Simulation summary

According to MACE-MPA-0 (machine-learned potential), a sheet of ZrMoSe2Te2 has an E_f of -0.7 eV atom⁻¹.